Computed values

At the r2SCAN+rVV10 level, the copper gallium telluride (110) [I-42d]/copper indium diselenide (110) [I-42d] heterointerface shows a valence-band offset (CuGaTe2 minus CuInSe2) of 0.38 eV. According to r2SCAN+rVV10 with HSE06 band edges, the zinc silicon arsenide (110) [I-42d]/InGaP2(100) [P-4m2] [zincblende (110)] heterointerface (remark: not checked against measurements) has a valence-band offset (ZnSiAs2 minus InGaP2) of 0.24 eV and a conduction-band offset (ZnSiAs2 minus InGaP2) of 0.16 eV.